First-principles data

| Crystal | Case | Method | Remark | Result |
|---|---|---|---|---|
| N_O substitutional defect near the Al2O3/GaN(0001) interface | 1.1 Å into the amorphous Al2O3 from interface 1, the Ga face, (0001), of GaN against Al2O3, at a site bonded to 2 Al + 1 Ga, Fermi level at the VBM of GaN, against N2 molecules and O2 molecules | HISS | one site in one model; includes a wider rearrangement of the stack; not converged with the cell's size; not checked against measurements | formation energy (q = +5) 3.74 eV; formation energy (q = +3) 3.12 eV |
| substitutional N on an O site near the amorphous HfO2/amorphous InGa3Zn2O8 interface | 0.1 Å into the amorphous InGa3Zn2O8 from interface 1, at a site bonded to 2 Hf + 1 In, Fermi level at the VBM of amorphous InGa3Zn2O8, against N2 molecules and O2 molecules | r2SCAN meta-GGA | one site in one model; not checked against measurements | formation energy (q = 0) 5.10 eV |
| atomic P adsorbed on Al-terminated Ni2Al3(10-11) | - | RPBE//rev-vdW-DF2 | the same calculation in rev-vdW-DF2 missed its lab check | E_f (vs. PH3(g), H2(g)) -1.81 eV |
| interstitial-type O defect near the interface of a monoclinic HfO2(001) layer on non-crystalline SiO2 | 0.3 Å into the monoclinic HfO2 from interface 2, bonded to 2 Si at charge +2, bonded to 2 Si at charge -2, Fermi level at the VBM of monoclinic HfO2, against O2 molecules | r2SCAN meta-GGA | one site in one model; the defect moves or rebonds away from this site; not checked against measurements | formation energy (q = +2) -0.15 eV; formation energy (q = 0) 0.79 eV; formation energy (q = -1) 2.59 eV; formation energy (q = -2) 4.08 eV |
| cyclo[C(O)CHCHCHCHCH] surface species on rhodium (100) | - | optB88-vdW//rev-vdW-DF2 | the same calculation in rev-vdW-DF2 missed its lab check | formation energy E_f with respect to gaseous H2O, CH4 and H2 4.50 eV |
| H interstitial near SiO2/Si(001) with 1.5% biaxial tension | 1.2 Å into the amorphous SiO2 from interface 1, bonded to 1 Si at charge +1, bonded to 1 H at charge -1, Fermi level at the VBM of Si, against H2 molecules | r2SCAN meta-GGA | one site in one model; its rebonding leaves an atom further out short of a bond; the H stays a proton, with its electrons on the stack's own atoms; not checked against measurements | formation energy (q = 0) 1.15 eV |
| Te on Si's site near the interface of pseudomorphic Si0.75Ge0.25 on Si(001) | 2.0 Å into the Si from interface 1, at a site bonded to 4 Si, Fermi level at the VBM of Si0.75Ge0.25, against trigonal Te and Si | r2SCAN meta-GGA | one site in one model; not checked against measurements | formation energy (q = +2) 1.61 eV; formation energy (q = +1) 1.80 eV; formation energy (q = 0) 2.23 eV |
| atomic H adsorbed on Al-terminated θ-CuAl2(001) precovered with 8.2 N per nm² | 1.46 nm² cell | r2SCAN+rVV10//rev-vdW-DF2 | the same calculation in rev-vdW-DF2 missed its lab check on clean surfaces; the surface itself rearranges; the layer rearranges into a lower form than its reference; the search may have missed a lower arrangement of the layer; may include a further rebuilding of the surface | ΔEf (vs. H2(g)) -0.15 eV; change in adsorption energy relative to the clean surface (positive = weaker binding) -0.08 eV |
| adsorbed Ta atom on the Si-terminated TaSi2(10-12) surface precovered with 3.9 Cl atoms/nm² | supercell area of 1.53 nm² | RPBE//rev-vdW-DF2 | the same calculation in rev-vdW-DF2 missed its lab check on clean surfaces; an adsorbed state may be short-lived | formation energy, Ta(s) reference 0.87 eV; change in adsorption energy relative to the clean surface (positive = weaker binding) 0.13 eV |
| interstitial H atom near the interface of In0.5Ga0.5As strained in-plane to InP(001) | 1.1 Å into the InP from interface 1, bonded to 1 P at charge +1, bonded to 2 In at charge -1, Fermi level at the VBM of In0.5Ga0.5As, against H2 molecules | HSE06 hybrid DFT | one site in one model; its depth differs with its charge; not checked against measurements | formation energy (q = +1) 0.55 eV |
| interstitial H near the interface of Al2O3 on In-terminated InP(001) | 1.5 Å into the InP from interface 2, the lower cation-terminated (001) face of InP against Al2O3, bonded to 1 P at charge +1, bonded to 2 In at charge -1, Fermi level at the VBM of InP, against H2 molecules | r2SCAN meta-GGA | one site in one model; not checked against measurements | formation energy (q = +1) -0.40 eV; formation energy (q = 0) 1.05 eV; formation energy (q = -1) 2.29 eV |
| SiHCl2 adsorbed on Co/Si-terminated CoSi(100) precovered with 2.6 acac per nm² | 1.56 nm² cell, acac: acetylacetonate | r2SCAN+rVV10//rev-vdW-DF2 | the same calculation in rev-vdW-DF2 missed its lab check on clean surfaces; the slab's lower magnetic state isn't used | formation energy E_f with respect to gaseous HCl, SiH4 and H2 -2.75 eV |
| Al(CH3CH(CH2)CH3)(iPr-amd) adsorbed on Al-terminated NiAl(100) | iPr-amd: N,N'-diisopropylacetamidinate | optB88-vdW//rev-vdW-DF2 | the same calculation in rev-vdW-DF2 missed its lab check | formation energy ΔEf with respect to solid aluminum and gaseous CH4, NH3 and H2 5.18 eV |
| O vacancy near the interface of a-SiO2 on ML MoS2 | depth 4.1 Å in a-SiO2 from interface 1, 2-fold Si-coordinated site, EF = EV(1L-MoS2), O2 molecule as reference | HSE06+D3(BJ) | one site in one model; not checked against measurements | formation energy (q = +1) 7.08 eV; formation energy (q = 0) 5.25 eV |
| Mo(NH2)(PF3)4 on Mo/N-terminated β-Mo2N(001) | - | r2SCAN+rVV10//rev-vdW-DF2 | the same calculation in rev-vdW-DF2 missed its lab check; some starts fell apart, so it may be short-lived | formation energy relative to Mo(s), HF(g), PH3(g), NH3(g) and H2(g) -12.51 eV |
| SiH2Cl adsorbed on Ru/Si-terminated CsCl-type RuSi(110) precovered with 16.5 Ru per nm² | supercell area of 0.97 nm² | rev-vdW-DF2 | this method missed its lab check on clean surfaces; the program warned about an electronic state; an adsorbed state may be short-lived | formation energy E_f with respect to gaseous SiH4, HCl and H2 -2.61 eV; change in adsorption energy relative to the clean surface (positive = weaker binding) -0.38 eV |
| atomic C on CO-precovered Ir(211) (9.1 CO/nm²) | supercell area of 1.09 nm² | RPBE//rev-vdW-DF2 | the same calculation in rev-vdW-DF2 missed its lab check on clean surfaces | E_f (vs. CH4(g), H2(g)) 2.13 eV; change in adsorption energy relative to the clean surface (positive = weaker binding) 0.55 eV |
| interstitial O near the amorphous Al2O3/β-Ga2O3(-201) interface | 4.2 Å into the β-Ga2O3 from interface 1, bonded to 2 O at charge +2, bonded to 3 Ga at charge -2, Fermi level at the VBM of β-Ga2O3, against O2 molecules | r2SCAN meta-GGA | one site in one model; its depth differs with its charge; not checked against measurements | formation energy (q = +1) 1.56 eV |
| SiH3SiH2 adsorbed on Si-terminated tetragonal MoSi2(112) precovered with 7.3 O per nm² | 1.24 nm² cell | RPBE//rev-vdW-DF2 | the same calculation in rev-vdW-DF2 missed its lab check on clean surfaces; the surface itself rearranges; the layer rearranges into a lower form than its reference; may include a further rebuilding of the surface | E_f (vs. SiH4(g), H2(g)) -0.26 eV; change in adsorption energy relative to the clean surface (positive = weaker binding) 0.11 eV |
| Ru(Me-amd)2 adsorbed on Al/Ru-terminated RuAl(110) | Me-amd: N,N'-dimethylacetamidinate | optB88-vdW//rev-vdW-DF2 | the same calculation in rev-vdW-DF2 missed its lab check | formation energy ΔEf with respect to solid ruthenium and gaseous CH4, NH3 and H2 6.25 eV |
| In_i near the a-Al2O3/a-InGa3Zn2O8 interface | 2.8 Å into the amorphous InGa3Zn2O8 from interface 1, bonded to 6 O at charge +3, bonded to 1 Ga + 3 O at charge +1, Fermi level at the VBM of amorphous InGa3Zn2O8, against tetragonal In | r2SCAN meta-GGA | one site in one model; not checked against measurements | formation energy (q = +2) -2.64 eV; formation energy (q = +1) -0.94 eV |
| SiH2CH3 on Si-terminated tetragonal WSi2(112) with 14.5 preadsorbed Si atoms/nm² | supercell area of 1.24 nm² | r2SCAN+rVV10//rev-vdW-DF2 | the same calculation in rev-vdW-DF2 missed its lab check on clean surfaces; the search may have missed a lower arrangement of the layer | formation energy E_f with respect to gaseous CH4, SiH4 and H2 -0.82 eV |
| F on O's site in amorphous In-Zn oxide (In:Zn = 1:2) | at an O site originally bonded to Zn at 1.96 Å, Zn at 2.03 Å, In at 2.06 Å, In at 2.46 Å, Fermi level at the conduction band minimum, against ½F2 and ½O2 | r2SCAN meta-GGA | a learned potential made the glass; not checked against measurements; one site in one model | defect formation energy, q = +1 -1.93 eV |
| Si on Al's site near the interface of Al2O3 on Si(001) | 7.1 Å into the amorphous Al2O3 from interface 2, the lower (001) face of Si against Al2O3, at a site bonded to 5 O, Fermi level at the VBM of Si, against Si and fcc Al | HSE06 hybrid DFT | one site in one model; includes a wider rearrangement of the stack; not converged with the cell's size; a hybrid's energy for a metal is a doubtful reference; not checked against measurements | formation energy (q = +1) 0.76 eV |
| BH2 on N(CH3)2-precovered Mo(110) (4.5 N(CH3)2/nm²) | supercell area of 1.12 nm² | r2SCAN+rVV10//rev-vdW-DF2 | the same calculation in rev-vdW-DF2 missed its lab check on clean surfaces; the layer rearranges into a higher form than its reference, and a lower one may exist | E_f (vs. BH3(g), H2(g)) -2.08 eV; change in adsorption energy relative to the clean surface (positive = weaker binding) 0.58 eV |
| Ni(dmap) adsorbed on Ni/Si-terminated NiSi(111) precovered with 13.0 Si per nm² | 1.54 nm² cell, dmap: 1-dimethylamino-2-propoxide | optB88-vdW//rev-vdW-DF2 | the same calculation in rev-vdW-DF2 missed its lab check on clean surfaces; the surface itself rearranges; the search may have missed a lower arrangement of the layer | formation energy relative to Ni(s), CH4(g), H2O(g), NH3(g) and H2(g) 1.49 eV |
| vacant Si site near the boundary between Si3N4 and a Si(001) substrate | 4-fold Si-coordinated site in Si, 9.3 Å away from interface 1, EF = EV(Si), μ from elemental Si | r2SCAN meta-GGA | one site in one model; a nearby site is lower; a lower state of another sort isn't counted; not checked against measurements | formation energy (q = 0) 3.94 eV |
| N_O substitutional defect near the Al2O3/Al0.25Ga0.75N(0001) interface | 1.1 Å into the amorphous Al2O3 from interface 2, the N face, (000-1), of Al0.25Ga0.75N against Al2O3, at a site bonded to 3 Al, Fermi level at the VBM of Al0.25Ga0.75N, against N2 molecules and O2 molecules | HSE06 hybrid DFT | one site in one model; not checked against measurements | formation energy (q = +1) 3.83 eV; formation energy (q = 0) 4.77 eV; formation energy (q = -1) 6.92 eV |
| interstitial Cl in amorphous In-Ga oxide (In:Ga = 1:5) | mean over sites, Fermi level at the conduction band minimum, against ½Cl2 | HSE06 (relaxed in HSE06) | a learned potential made the glass; not checked against measurements | defect formation energy, q = -1 -0.89 eV |
| interstitial H near the interface of SiO2 on Ge(001) | 0.4 Å into the amorphous SiO2 from interface 2, bonded to 1 O at charge +1, bonded to 1 O at charge -1, Fermi level at the VBM of Ge, against H2 molecules | HSE06 hybrid DFT | one site in one model; the H stays a proton, with its electrons on the stack's own atoms; not checked against measurements | formation energy (q = 0) 0.91 eV |
| interstitial C near the interface of SiO2 on 4H-SiC(1-100) | 5.1 Å into the amorphous SiO2 from interface 2, bonded to 1 O + 1 Si at charge +2, bonded to 1 O + 2 Si at charge -2, Fermi level at the VBM of 4H-SiC, against graphite | HSE06 hybrid DFT | one site in one model; includes a wider rearrangement of the stack; not checked against measurements | formation energy (q = 0) 3.92 eV |
| amorphous gallium zinc oxide (1:1 Ga:Zn) with one O replaced by Cl | O site originally coordinated by two Ga (1.85, 1.89 Å) and one Zn (1.97 Å), Fermi level at the CBM, referenced to ½Cl2 and ½O2 | DD-PBE0 | a learned potential made the glass; not checked against measurements; one site in one model | defect formation energy, q = +1 2.96 eV |